| Formula | Space group | System | Functional | Remark | Result |
|---|---|---|---|---|---|
| low quartz (silica) | - | zirconium incorporated on the silicon sublattice, charge -1, spin 1/2, about C2 symmetry, nucleus: Si with 4 O at 1.58 to 1.63 Å, 3.21 Å from the atom with the most spin, mean of 2 alike | DD-PBE0 on HSE06 geometries | a lower, rearranged state exists; the isotropic part lacks core polarization | ²⁹Si isotropic hyperfine coupling constant -0.21 MHz; axial component b of the ²⁹Si hyperfine tensor (A∥ = a + 2b) 0.31 MHz |
| amorphous InGaZnO4 generated with a cooling rate of 270 K/ps | - | H atom (neighbours Zn at 1.73 Å (which has 4 O), In at 1.87 Å (5 O); nearest O at 2.46 and 2.60 Å) at interstitial H (charge -1; as H on metal; nearest metals Zn at 1.7 Å, In at 1.9 Å, Zn at 2.6 Å, Ga at 2.8 Å and Ga at 3.0 Å) | r²SCAN | such values missed their lab check, which had only other elements; a learned potential made the glass; usually not the lowest form at this charge | electric quadrupole coupling constant C_Q of the ²H nucleus 0.058 MHz; EFG asymmetry parameter η 0.28 |
| bare Mo(110) | - | reacted SF6 (split into S (on Mo) and 6 × F (on Mo)), coverage 0.89 per nm² | r2SCAN on r2SCAN+rVV10 geometries | other products may be lower | work function Φ of the adsorbate/substrate system 4.88 eV |
| monoclinic HfO2 | P21/c | Si on Hf's site next to a vacancy of O, charge +1, spin 1/2, on the O site with 3 Hf at a mean 2.08 Å, about C1 symmetry, nucleus: Hf with 7 O at 2.02 to 2.36 Å, 3.46 Å from the atom with the most spin | DD-PBE0 on HSE06 geometries | hardly checked against measurements for such a metal; this charge is never the stable one; the orbital term is left out, and may be large; the isotropic part lacks core polarization | ¹⁷⁷Hf Fermi contact hyperfine interaction 11.4 MHz; ¹⁷⁷Hf anisotropic hyperfine parameter b (A∥ = a + 2b) 0.31 MHz |
| CH3C(C)C(CH)CH2* on Ru(10-15) | - | - | RPBE//rev-vdW-DF2 | the same calculation in rev-vdW-DF2 missed its lab check | ΔEf [CH4(g)/H2(g) reference] 6.75 eV |
| EtCOOH adsorbed on β-Si3N4(0001) with 6.0 F and 6.0 NH per nm² | - | adsorbed as the whole molecule, 0.67 per square nanometre | r2SCAN+rVV10 | - | substrate deformation energy E_def,sub 0.08 eV; ΔE_def of the adsorbate 0.02 eV; ΔE_int of the deformed adsorbate and slab -0.86 eV; nonlocal dispersion contribution to the adsorption energy -0.28 eV |
| Si (silicon) | Fd-3m, #227 | decohesion at a (100) layer of bismuth atoms substituting for silicon, Γ_Bi = 1.69 nm⁻² (1 per 4 primitive 2D cells), cell charge q = 0, cleaved between atomic planes spaced by 1.36 Å | r²SCAN | - | largest magnetic moment on any atom after rigid separation by 1.4 Å 0.06 μB; largest magnetic moment on any atom after rigid separation by 2.2 Å 0.17 μB; maximum atomic moment m_max in the large-separation limit of rigid cleavage 0.20 μB |
| gaseous Hf(NEtMe)3 | - | name: tris(ethylmethylamido)hafnium | ωB97M-V without VV10//ωB97X-D3(BJ) | not checked against measurements | α_iso (static, electronic) 29.2 Å³ |
| reaction RhCp(CO)2* → Rh(CO)2* + (Cp)* on Rh(111) | - | - | harmonic transition-state theory on optB88-vdW//rev-vdW-DF2 | the same calculation in rev-vdW-DF2 missed its lab check on barriers; it probably has a faster way to split; DFT didn't follow the whole path | log₁₀ of the forward rate constant kf (s⁻¹) at 200 °C 8.4; log₁₀ of the forward rate constant kf (s⁻¹) at 300 °C 9.1; log₁₀ of the forward rate constant kf (s⁻¹) at 400 °C 9.6; log10 of the reverse reaction rate per site in s⁻¹ at unit coverages and 300 °C 3.9; log₁₀ of the surface reaction probability per collision from the gas phase at 300 °C 0.0 |
| a free-standing (101) film of 4 cation layers cut from polar orthorhombic (Pca21) Hf0.5Zr0.5O2 | - | polar axis c, Hf and Zr in alternate planes, with 1 × (OH⁻ added on the positive face and H⁺ added on the negative face) per 37 Å² cell | HSE06 on r2SCAN+rVV10 geometries | this method missed its lab check; sensitive to the arrangement of H; the k-mesh can miss a band edge | ionisation energy I from bulk Ev at the surface with positive bound charge 6.92 eV; E_vac − E_VBM(bulk) at the negative polar surface 7.07 eV |